{"formula": "Ag2Cu2Al", "sg": "R3m", "xc": "MACE-MPA-0 (machine-learned potential)", "bulk modulus B0 [GPa]": 96}
{"formula": "AgAl3", "sg": "C2/m", "xc": "PW91", "density of states within about 0.2 eV of the Fermi energy [states/eV per atom]": 0.350}
{"formula": "HfSn2S5Se", "sg": "P3m1", "case": "neutral Hf antisite on the Sn site (Hf(Sn)) (next to 6 S), 36-atom simulation cell, with respect to the elemental phases", "xc": "MACE-MPA-0+D3(BJ) (machine-learned potential)", "energy of formation [eV]": -3.15}
{"formula": "Janus SnSSe", "case": "ultrathin sheet, 3L", "xc": "r2SCAN+D3(BJ)", "remark": "doubtful", "conduction band minimum below the vacuum level [eV]": 5.73}
{"formula": "TaNbVN3", "sg": "P3m1", "case": "neutral vacancy on the vanadium sublattice (v(V)), calculated in a cell of 24 atoms", "xc": "LAK", "density of states within about 0.4 eV of the Fermi energy [states/eV per atom]": 0.284, "spin polarization near EF [%]": 48.94, "net μ_spin per cell [μ_B]": 1.455, "largest atomic spin magnetic moment [μ_B]": 0.616}
{"formula": "ordered Hf0.5Ti0.5W2", "sg": "F-43m", "xc": "RPBE", "density of states within about 0.4 eV of the Fermi energy [states/eV per atom]": 0.478}
{"formula": "Al2GaP2As (010)", "sg": "Imm2", "case": "thickness t = 5.9 Å", "xc": "HSE06@PBE", "calculated energy band gap [eV]": 0.86}
{"formula": "ordered PbS0.5Se0.5 (110)", "sg": "P2/m", "case": "thickness t = 11.0 Å", "xc": "PBEsol", "E_surf [J m⁻²]": 0.47}
{"formula": "ordered Hf0.75Ti0.25N", "sg": "Pm-3m", "xc": "LDA", "remark": "doubtful: it includes the strain energy of another functional's geometry", "ΔEf [eV atom⁻¹]": -2.42}
{"formula": "ordered Mg0.2Zn0.8S0.8Se0.2 (11-20)", "sg": "R3m", "case": "thickness t = 3.9 Å", "xc": "PBEsol+D3", "remark": "doubtful: it includes the strain energy of another functional's geometry", "E_surf [J m⁻²]": 0.64}
{"formula": "zincblende boron antimonide (110)", "case": "thickness t = 9.2 Å", "xc": "HSE03", "E_vac − E_VBM [eV]": 5.02}
{"formula": "K2NiF4-type dibarium stannate", "experiment": "a = 4.14, c = 13.295 Å (K2MgF4 type); Ba2SnO4 (I4/mmm): density = 6.4 g/cm³ (nanostructure, experimental, nanocrystalline powder, hydrostatic in toluene)", "xc": "PBEsol", "a-axis lattice constant [angstrom]": 4.163, "c-axis length [angstrom]": 13.27, "theoretical density [g/cm³]": 6.603, "⟨dNN⟩ [angstrom]": 2.234, "shortest interatomic distance [angstrom]": 2.073}
{"formula": "fcc cobalt metal", "experiment": "a = 3.54 Å (fcc, 298 K)", "xc": "PBE", "a-axis lattice constant [angstrom]": 3.520}
{"formula": "caesium hexachlorogermanate (Cs2GeCl6)", "sg": "Fm-3m", "xc": "PW91", "calculated direct band gap [eV]": 2.197}
{"formula": "Lu2IrAgBi2", "sg": "R3m", "case": "Ru substituting for Ir, 1 in 4", "xc": "PBE", "a-axis lattice constant [angstrom]": 4.753, "c-axis length [angstrom]": 23.28, "mean distance between the dopant and its 8 nearest neighbours [angstrom]": 2.839, "volume change per atom [%]": -0.111}
{"formula": "PtNiTe2", "sg": "P-3m1", "case": "neutral Te antisite on the Pt site (Te(Pt)), calculated in a cell of 36 atoms", "xc": "PBE", "density of states within about 0.4 eV of the Fermi energy [states/eV per atom]": 0.621}
{"formula": "hausmannite (manganomanganic oxide)", "case": "neutral vacancy on the Mn sublattice (V(Mn)) (site 1 of 2), in the oxygen-rich limit, using a cell of 28 atoms", "xc": "r2SCAN+rVV10", "remark": "not the ground state; doubtful: it includes the strain energy of another functional's geometry", "energy of formation [eV]": -0.99}
{"formula": "GeCSi6 (010)", "sg": "Cm", "case": "thickness t = 3.7 Å", "xc": "PBE", "⟨dNN⟩ [angstrom]": 2.068, "separation of the film's two opposite outermost atomic planes [angstrom]": 3.218, "shortest interatomic distance [angstrom]": 1.821}
{"formula": "AlRhTa2O8", "sg": "Imm2", "xc": "MACE-MPA-0 (machine-learned potential)", "volume per atom [Å³/atom]": 11.1}
{"formula": "W2S3Se", "sg": "Cm", "xc": "PET-OMAD-S+D3(BJ) (machine-learned potential)", "volume per atom [Å³/atom]": 17.1}
{"formula": "Ta2NbGe3Si3 (001)", "sg": "C2", "case": "thickness t = 6.7 Å", "xc": "PBE", "remark": "doubtful: it includes the strain energy of another functional's geometry", "E_surf [J m⁻²]": 2.05}
{"formula": "2H-AuAlO2", "sg": "P63/mmc", "case": "(11-20) surface, 7.3 Å film", "xc": "PBE", "conduction band minimum below the vacuum level [eV]": 4.10}
{"formula": "ordered W0.75Mo0.25STe0.5Se0.5", "sg": "Pm", "xc": "rev-vdW-DF2", "orientationally averaged effective hole mass (harmonic average) [m_0]": 1.051, "ΔE_mix vs. Pm W3MoS4Se4 and Pm W3MoS4Te4 [meV per atom]": -0.794}
{"formula": "AuCuSn8 (010)", "sg": "C222", "case": "thickness t = 17.4 Å", "xc": "PBEsol", "⟨dNN⟩ [angstrom]": 2.745, "separation of the film's two opposite outermost atomic planes [angstrom]": 14.35, "shortest interatomic distance [angstrom]": 2.675}
{"formula": "strontium titanium trioxide (SrTiO3)", "sg": "P4/mmm", "case": "N substituting for O (N(O)) (site 2 of 2), 1-in-18 doping, with +1% equibiaxial strain parallel to (001)", "xc": "PBE", "net μ_spin per cell [μ_B]": 1, "largest atomic spin magnetic moment [μ_B]": 0.746}
{"formula": "S-MgCuAl2 (001)", "case": "thickness t = 14.2 Å", "xc": "PBEsol", "⟨dNN⟩ [angstrom]": 2.526, "separation of the film's two opposite outermost atomic planes [angstrom]": 13.38, "shortest interatomic distance [angstrom]": 2.460}
{"formula": "KC (100)", "sg": "Immm", "case": "thickness t = 7.0 Å", "xc": "PBEsol", "calculated energy band gap [eV]": 2.92}
{"formula": "β-tantalum heminitride", "case": "neutral interstitial O (O(i)), calculated in a cell of 27 atoms", "xc": "PBE", "maximum atomic displacement in the host lattice [angstrom]": 0.077}
{"formula": "KHgSb (11-20)", "sg": "P6_3/mmc", "case": "thickness t = 7.2 Å", "xc": "PBEsol", "E_surf [J m⁻²]": 0.38}
{"formula": "ordered Ga0.5Al0.5Sb0.25P0.25As0.5", "sg": "Fmm2", "case": "neutral vacancy on the P sublattice (V(P)), calculated in a cell of 32 atoms", "xc": "PBEsol", "calculated occupied-unoccupied gap [eV]": 0.000}
{"formula": "TlPbI3", "sg": "Cmcm", "case": "neutral I vacancy (site 2 of 2), 30-atom cell", "xc": "AM05", "net μ_spin per cell [μ_B]": 1, "largest atomic spin magnetic moment [μ_B]": 0.143}
{"formula": "vacancy-ordered double perovskite dicesium tin hexaiodide (111)", "case": "thickness t = 20.9 Å", "xc": "PBE", "conduction band minimum below the vacuum level [eV]": 5.31}